DFT results

With HSE06+D3, we obtain for CaBi$_{2}$S$_{4}$ (R-3m) an average volume per atom of 24 Å³ per atom.
With PBEsol, we obtain for LuAuAl (P-62m) a formation energy from the elements of -0.8 eV per atom.